First-principles data

* Nb<sub>2</sub>O<sub>5</sub> (niobia) (space group Pmmn): r2SCAN+D3(BJ) (remark: doubtful) lattice constant c 3.964 Å
* HfZrO4 (space group Cmmm), at 9 GPa: r2SCAN (remark: without LO-TO splitting) highest zone-center phonon 841 cm⁻¹
* Ga<sub>4</sub>PAs<sub>2</sub>Sb (space group P-42m): SCAN (remark: doubtful: it includes the strain energy of another functional's geometry) formation energy -0.31 eV per atom
* Ba<sub>2</sub>CaO<sub>3</sub> (space group C2/c): r2SCAN volume 20.3 Å³ per atom
* BaMg5P4 (space group P-3m1): r2SCAN+SOC volume 22.2 Å³ per atom
* MgAl<sub>2</sub>Se<sub>4</sub> (space group I-42m): r2SCAN electron effective mass 0.22 electron masses
* Sr<sub>2</sub>LiO<sub>2</sub>Br (space group R-3m): SevenNet-0 (machine-learned potential) volume 22.9 Å³ per atom
* Zr<sub>5</sub>MoC<sub>2</sub>N<sub>4</sub> (space group P-6m2): PET-OMAD-S (machine-learned potential) lowest optical phonon at the zone centre (negative if imaginary) 74.11 cm⁻¹
* Zn<sub>2</sub>OCl<sub>2</sub> (space group P-3m1): HSE06+D3 (remark: without LO-TO splitting) highest zone-center phonon 426 cm⁻¹
* V<sub>4</sub>C (space group I4<sub>1</sub>/amd): vdW-DF3-opt2 (remark: doubtful: it includes the strain energy of another functional's geometry) formation energy -0.23 eV per atom
* Tl<sub>3</sub>PS<sub>3</sub> (space group R3m): PBEsol (remark: without LO-TO splitting) highest zone-center phonon 430 cm⁻¹
* double perovskite Ba<sub>2</sub>ScTaO<sub>6</sub>: r2SCAN (remark: without LO-TO splitting) highest zone-center phonon 812 cm⁻¹